At the MACE-MPA-0+D3(BJ) (machine-learned potential) level, a 2D sheet of HAlO2 (space group Cmc2_1) (layer number N = 1) shows a cleavage energy of 1.1 J/m².